DFT results

- polar orthorhombic Hf0.5Zr0.5O2 with Ti substituting for 6.25% of the cations, (111) epitaxial film, biaxial strain of -1%, alloy modelled by one Hf15Zr15Ti2O64 SQS, spatially uniform switching where the spacer layers turn polar and the polar layers turn into spacers: r2SCAN+rVV10 (remark: this method missed its lab check; another path to the same state is lower; real films switch at far lower fields) intrinsic coercive field from the path's steepest slope (forward) 10.9 MV/cm, intrinsic coercive field from the path's steepest slope (backward) 10.5 MV/cm
- polar o-Hf0.5Zr0.5O2 co-doped with cation-site Ga (3.12%) and anion-site F (1.56%), σ = 0, Zr16Hf15GaO63F SQS (one configuration), homogeneous P reversal through Pbcm, O anions traversing the metal planes: r2SCAN (remark: the same calculation in r2SCAN+rVV10 missed its lab check; real films switch at far lower fields) intrinsic coercive field from the path's steepest slope (forward) 15.1 MV/cm, intrinsic coercive field from the path's steepest slope (backward) 15.1 MV/cm
- polar orthorhombic (Pca21) Hf0.5Zr0.5O2 with Ca on 3.12% of the cation sites and compensating vacancies on 1.56% of the O sites, (001) film at -2% biaxial strain, one quasi-random Zr16Hf15CaO63 cell, uniform polarization reversal with the polar and spacer layers swapping roles: r2SCAN (remark: the same calculation in r2SCAN+rVV10 missed its lab check; real films switch at far lower fields) intrinsic coercive field from the path's steepest slope (forward) 10.6 MV/cm, intrinsic coercive field from the path's steepest slope (backward) 10.3 MV/cm
- polar orthorhombic HfO2 with Zr substituting for 75% of the cations, 0 GPa, one Zr24Hf8O64 quasirandom supercell, spatially uniform +P to −P switching, tetragonal pathway: r2SCAN (remark: the same calculation in r2SCAN+rVV10 missed its lab check; real films switch at far lower fields) intrinsic coercive field from the path's steepest slope (forward) 12.4 MV/cm, intrinsic coercive field from the path's steepest slope (backward) 12.3 MV/cm
- polar orthorhombic ZrO2 with Si substituting for 6.25% of the cations, uniform cation-plane-crossing switching path through Pbcm (oxygen crosses), (111) film, ε_biax = -2%, one quasirandom Zr30Si2O64 cell: r2SCAN+rVV10 (remark: this method missed its lab check; the polar phase is strongly distorted; real films switch at far lower fields) intrinsic coercive field from the path's steepest slope (forward) 28.7 MV/cm, intrinsic coercive field from the path's steepest slope (backward) 16.1 MV/cm
- yttrium-doped Hf0.5Zr0.5O2 in the polar Pca2_1 phase, Y on 6.25% of cation sites with compensating V_O on 1.56% of O sites, uniform cation-plane-crossing switching path through Pbcm (oxygen crosses), (111) film, ε_biax = +2%, one quasirandom Hf15Zr15Y2O63 cell: PBEsol (remark: the same calculation in r2SCAN+rVV10 missed its lab check; real films switch at far lower fields) intrinsic coercive field from the path's steepest slope (forward) 18.9 MV/cm, intrinsic coercive field from the path's steepest slope (backward) 17.4 MV/cm
- Sc-substituted wurtzite GaN (33.3% cation-site substitution), (0001) layer under equibiaxial strain of +1%, one Ga32Sc16N48 special quasi-random cell, domain-wall-free polarity inversion through the h-BN-like layered structure: r2SCAN+rVV10 (remark: this method missed its lab check; real films switch at far lower fields) intrinsic coercive field from the path's steepest slope (forward) 22.1 MV/cm, intrinsic coercive field from the path's steepest slope (backward) 22.1 MV/cm
- polar orthorhombic Hf0.5Zr0.5O2 with Ce substituting for 6.25% of the cations, (001)-oriented film at -2% epitaxial strain, biaxial, one Hf15Zr15Ce2O64 special quasirandom structure, uniform switching through the t-phase: r2SCAN (remark: the same calculation in r2SCAN+rVV10 missed its lab check; real films switch at far lower fields) intrinsic coercive field from the path's steepest slope (forward) 12.7 MV/cm, intrinsic coercive field from the path's steepest slope (backward) 12.2 MV/cm
- calcium-doped HfO2 in the polar Pca2_1 phase, Ca on 3.12% of cation sites with compensating V_O on 1.56% of O sites, (001) epitaxial film, biaxial strain of +1%, alloy modelled by one Hf31CaO63 SQS, spatially uniform switching where the spacer layers turn polar and the polar layers turn into spacers: r2SCAN (remark: the same calculation in r2SCAN+rVV10 missed its lab check; real films switch at far lower fields) intrinsic coercive field from the path's steepest slope (forward) 25.2 MV/cm, intrinsic coercive field from the path's steepest slope (backward) 18.4 MV/cm
- polar o-HfO2 co-doped with cation-site Y (3.12%) and anion-site F (1.56%), σ = 0, one Hf31YO63F SQS supercell, coherent polarization reversal with polar/spacer layer exchange: LDA (remark: the same calculation in r2SCAN+rVV10 missed its lab check; another path to the same state is lower; real films switch at far lower fields) intrinsic coercive field from the path's steepest slope (forward) 22.2 MV/cm, intrinsic coercive field from the path's steepest slope (backward) 20.1 MV/cm
- polar orthorhombic Hf0.5Zr0.5O2 with Ge substituting for 6.25% of the cations, σ = 0, one Hf15Zr15Ge2O64 SQS supercell, coherent polarization reversal with polar/spacer layer exchange: r2SCAN (remark: the same calculation in r2SCAN+rVV10 missed its lab check; another path to the same state is lower; real films switch at far lower fields) intrinsic coercive field from the path's steepest slope (forward) 7.3 MV/cm, intrinsic coercive field from the path's steepest slope (backward) 7.8 MV/cm
- polar orthorhombic (Pca21) ZrO2 with Gd on 3.12% of the cation sites and Nb on 3.12% of the cation sites, stress-free, one quasi-random Zr30GdNbO64 cell, uniform polarization reversal with oxygen crossing the cation planes, through Pbcm: r2SCAN (remark: the same calculation in r2SCAN+rVV10 missed its lab check; real films switch at far lower fields) intrinsic coercive field from the path's steepest slope (forward) 14.5 MV/cm, intrinsic coercive field from the path's steepest slope (backward) 14.6 MV/cm